Computed values

| formula | space group | case | method | remark | result |
|---|---|---|---|---|---|
| Rb2Sb2Al2O7 | P-3m1 | substitutional Cl impurity at the O site (5-fold site), 1 out of 14 | MS-B86bl | - | total spin moment per cell 1 μ_B; highest spin magnetic moment among all atomic sites 0.298 μ_B |
| SiC2N4 | Pn-3m | substitutional Cu impurity at the Si site, 1 out of 4 | DFT-PBEsol | - | total spin moment per cell 2.958 μ_B; highest spin magnetic moment among all atomic sites 0.669 μ_B |
| TaCo2 | Fd-3m | substitutional Cr impurity at the Co site, 1 out of 16 | DFT-HSE06 | doubtful | total spin moment per cell 33.15 μ_B; highest spin magnetic moment among all atomic sites 2.231 μ_B |
| MgFeAlO4 | Imma | neutral Al-on-Mg antisite defect, 28-atom host supercell | TASK | doubtful | total spin moment per cell 0.015 μ_B; highest spin magnetic moment among all atomic sites 4.131 μ_B |
| MgZn7S7Te | P1 | neutral missing Zn atom (site 6 of 7), 32-atom host supercell | DFT-PBEsol | doubtful: the moment doesn't fit the electron count, so bands are partly filled on this k-mesh | total spin moment per cell 0.799 μ_B; highest spin magnetic moment among all atomic sites 0.183 μ_B |
| Cs2CaCl2I2 | I4/mmm | Se substituting for I, 1 in 10 | r2SCAN+D3(BJ) | - | total spin moment per cell 1 μ_B; highest spin magnetic moment among all atomic sites 0.718 μ_B |
| LaBi2AlO6 | R3 | substitutional Sr impurity at the La site, 1 out of 4 | DFT-HSE06 | - | total spin moment per cell 1 μ_B; highest spin magnetic moment among all atomic sites 0.150 μ_B |
| Cs2RbOCl | Cmcm | substitutional F impurity at the O site, 1 out of 6 | DFT-r2SCAN | doubtful: the moment doesn't fit the electron count, so bands are partly filled on this k-mesh | total spin moment per cell 0.745 μ_B; highest spin magnetic moment among all atomic sites 0.008 μ_B |
| zircon-type ZrSiO4 | - | substitutional W impurity at the Si site, 1 out of 6 | PBEsol+SOC | - | total spin moment per cell 1.984 μ_B; highest spin magnetic moment among all atomic sites 1.229 μ_B; largest magnitude of the atomic orbital moment μL 0.494 μ_B |
| In6Se5S | P3m1 | substitutional Cl impurity at the S site, 1 out of 4 | r2SCAN+D3(BJ) | doubtful: the moment doesn't fit the electron count, so bands are partly filled on this k-mesh | total spin moment per cell 0.556 μ_B; highest spin magnetic moment among all atomic sites 0.054 μ_B |
| CaAl2O4 | P21/m | substitutional C impurity at the O site (site 3 of 4), 6.25% C doping | DFT-r2SCAN | - | total spin moment per cell 2 μ_B; highest spin magnetic moment among all atomic sites 1.090 μ_B |
| MgCd4SeTe4 | Cm | neutral interstitial H atom, 30-atom host supercell | DFT-PBEsol | doubtful: the moment doesn't fit the electron count, so bands are partly filled on this k-mesh | total spin moment per cell 0.889 μ_B; highest spin magnetic moment among all atomic sites 0.075 μ_B |
| cubic Y2O3 | - | substitutional Ru impurity at the Y site (site 1 of 2), 1 out of 16 | optB88-vdW | - | total spin moment per cell 1 μ_B; highest spin magnetic moment among all atomic sites 0.800 μ_B |
| Mg2SiO4 | Cmc21 | substitutional Re impurity at the Mg site (4-fold site), 1 out of 12 | r2SCAN+D3(BJ) | - | total spin moment per cell 3 μ_B; highest spin magnetic moment among all atomic sites 1.647 μ_B |
| In2Al2NP3 | Pmm2 | substitutional C impurity at the P site (site 1 of 2), 1 out of 12 | DFT-r2SCAN | doubtful: the moment doesn't fit the electron count, so bands are partly filled on this k-mesh | total spin moment per cell 0.724 μ_B; highest spin magnetic moment among all atomic sites 0.101 μ_B |
| Ga4Al3N5P2 | Cm | substitutional Hg impurity at the Ga site (site 3 of 4), 1 out of 8 | DFT-HSE06 | doubtful | total spin moment per cell 0.000 μ_B; highest spin magnetic moment among all atomic sites 0.103 μ_B |
| CuGaBr4 | I-4 | substitutional Te impurity at the Br site, 1 out of 20 | DFT-r2SCAN | - | total spin moment per cell 1 μ_B |
| Ba2TiSnO6 | Pmm2 | substitutional As impurity at the O site (site 1 of 5), 1 out of 24 | DFT-r2SCAN | - | total spin moment per cell 1 μ_B; highest spin magnetic moment among all atomic sites 0.405 μ_B |
| SiO2 | I-42d | substitutional Pt impurity at the Si site, 1 out of 16 | TASK | - | total spin moment per cell 1.999 μ_B; highest spin magnetic moment among all atomic sites 1.028 μ_B |
| At | - | substitutional Se dopant in a sheet, 1 out of 32 | DFT-r2SCAN | - | total spin moment per cell 1 μ_B; highest spin magnetic moment among all atomic sites 0.338 μ_B |
| Mg3HgZn2Te6 | P3m1 | substitutional Tl impurity at the Hg site, 1 out of 4 | DFT-PBEsol | doubtful: the moment doesn't fit the electron count, so bands are partly filled on this k-mesh | total spin moment per cell 0.563 μ_B; highest spin magnetic moment among all atomic sites 0.099 μ_B |
| LiSr2Fe2N3 | C2/c | neutral Sr vacancy, 32-atom cell | HSE12s | - | total spin moment per cell 0.000 μ_B; highest spin magnetic moment among all atomic sites 2.993 μ_B |
| GdSF | P4/nmm | substitutional Bi impurity at the S site, 1 out of 8 | BEEF-vdW | doubtful | total spin moment per cell 56.56 μ_B; highest spin magnetic moment among all atomic sites 6.791 μ_B |
| GaAlBN3 | Cc | neutral missing B atom, 36-atom host supercell | DFT-r2SCAN | doubtful: the cell, or its vacuum, may be too small for this result | total spin moment per cell 1 μ_B; highest spin magnetic moment among all atomic sites 0.389 μ_B |
| CuSiO3 | Pmma | substitutional Li impurity at the Si site, 12.5% Li doping | PBEsol+SOC | not the ground state; doubtful: the moment doesn't fit the electron count, so bands are partly filled on this k-mesh | total spin moment per cell 6.285 μ_B; highest spin magnetic moment among all atomic sites 0.618 μ_B; largest magnitude of the atomic orbital moment μL 0.066 μ_B |
| rhombohedral perovskite LaAlO3 | - | substitutional Ru impurity at the Al site, 12.5% Ru doping | DFT-r2SCAN | - | total spin moment per cell 1 μ_B; highest spin magnetic moment among all atomic sites 0.650 μ_B |
| GaAl6P4As3 | R3m | neutral interstitial H atom, 42-atom host supercell | DFT-r2SCAN | doubtful | total spin moment per cell 0.125 μ_B; highest spin magnetic moment among all atomic sites 0.012 μ_B |
| inverse Heusler Mn2CoGe | F-43m | substitutional Pb impurity at the Ge site, 1 out of 8 | DFT-r2SCAN | - | total spin moment per cell 71.63 μ_B; highest spin magnetic moment among all atomic sites 3.847 μ_B |
| FrNiBr3 | P63/mmc | neutral Ni-on-Br antisite defect, 30-atom host supercell | DFT-PBEsol | - | total spin moment per cell 11 μ_B; highest spin magnetic moment among all atomic sites 1.357 μ_B |
| Ba2TbSbO6 | Fm-3m | substitutional Gd impurity at the Tb site, 1 out of 4 | TASK | - | total spin moment per cell 25 μ_B; highest spin magnetic moment among all atomic sites 6.725 μ_B |
| HfZr2S4Se2 | P3m1 | Lu substituting for Hf, 1 in 4 | r2SCAN+D3(BJ)-ATM | doubtful | total spin moment per cell 0.000 μ_B; highest spin magnetic moment among all atomic sites 0.000 μ_B |
| chalcopyrite AgInTe2 | - | substitutional Fe impurity at the In site, 1 out of 10 | r2SCAN+rVV10 | - | total spin moment per cell 5 μ_B; highest spin magnetic moment among all atomic sites 3.618 μ_B |